Computed values

Task: estimate the HSE06+D3 result for a sheet of Sb2SSe2 (2L, parallel, top-layer Se over bottom-layer S).
Answer: calculated smallest valence-to-conduction band gap at the same k-point 0.717 eV and bilayer binding energy 0.232 J/m2

Q: What does GW (G₀W₀@r2SCAN) give for a sheet of MgCaSbI (180°-twisted bilayer, I-on-I stacking)?
A: The calculated smallest valence-to-conduction band gap at the same k-point is 3.474 eV.

Task: estimate the GW (G₀W₀@r2SCAN) result for a sheet of Ca2In2S5 (two layers, parallel, S over a deeper S).
Answer: calculated smallest valence-to-conduction band gap at the same k-point 2.332 eV

Q: What does PBEsol+D3(BJ) give for a sheet of ordered Ga0.5Al0.5Se0.5S0.5?
A: The calculated smallest valence-to-conduction band gap at the same k-point is 2.470 eV.

Q: What does HSE06 give for a sheet of PbAt2 (180°-twisted bilayer, At-on-At stacking)?
A: The calculated smallest valence-to-conduction band gap at the same k-point is 2.737 eV.

Task: estimate the HSE06+D3 result for a sheet of Ga2Mg2S5 (2L, parallel, top-layer S over bottom-layer Ga).
Answer: calculated smallest valence-to-conduction band gap at the same k-point 2.494 eV and bilayer binding energy 0.213 J/m2

Task: estimate the N12-SX result for a sheet of Sc2Se3 (two layers, parallel, Se over a deeper Se).
Answer: calculated smallest valence-to-conduction band gap at the same k-point 2.864 eV

Task: estimate the HSE12s result for a sheet of SrH2S2.
Answer: calculated smallest valence-to-conduction band gap at the same k-point 4.929 eV

Task: estimate the EV93 result for a sheet of SnHgSe2 (two layers, parallel, Se over Sn) (remark: doubtful: the gap is so narrow that the bands may be crossed or inverted).
Answer: calculated smallest valence-to-conduction band gap at the same k-point 0.139 eV

Task: estimate the r2SCAN+rVV10 result for a sheet of TlCaSCl (double layer, interlayer rotation 180°, Tl at the S top site).
Answer: calculated smallest valence-to-conduction band gap at the same k-point 1.599 eV

Q: What does HSE12 give for a sheet of GaTeSiAs (two layers, parallel, Te over Te)?
A: The calculated smallest valence-to-conduction band gap at the same k-point is 1.710 eV.

Task: estimate the HSEsol result for a sheet of ZrSeHI (2L, parallel, top-layer Se over bottom-layer H).
Answer: calculated smallest valence-to-conduction band gap at the same k-point 0.964 eV

Q: What does r2SCAN+D3(BJ) give for a sheet of SnMgSi2O6 (2L, parallel, top-layer Sn over bottom-layer Si)?
A: The calculated smallest valence-to-conduction band gap at the same k-point is 3.059 eV.

Q: What does MVS give for a sheet of GaSe (two layers, turned 180°, Se over a deeper Se)?
A: The calculated smallest valence-to-conduction band gap at the same k-point is 2.756 eV.

Q: What does HSE12s give for a sheet of ZnSnO3 (two layers, parallel, O over a deeper O)?
A: The calculated smallest valence-to-conduction band gap at the same k-point is 0.414 eV.

Q: What does HSE06 give for a sheet of SnAt2 (2L, parallel, top-layer At over bottom-layer Sn)?
A: The calculated smallest valence-to-conduction band gap at the same k-point is 2.052 eV.